r2SCAN+D4 run on C18H14N2S4 (space group P21/c), +1% biaxial strain in the (100) plane, other dimensions held (remark: doubtful) finished: hole eff. mass (directional harmonic avg.) = 5.444 m₀
MACE-MPA-0 (machine-learned potential) run on tetragonal YGaSnSi (space group No. 123), (110) biaxial strain, ε = +3% finished: cell volume per atom = 22 Å^3/atom